Simulation summary

With rev-vdW-DF2, we obtain for ZrSSe/SnS<sub>2</sub> heterobilayer (top/bottom) in AbC/AcB stacking, upper layer Se-Zr-S bottom to top (site order bottom to top, uppercase = anion, coherently strained layers) (remark: not checked against measurements; sensitive to the choice of valence shells) a vertical separation between the closest atomic planes of neighboring layers of 3.037 Å.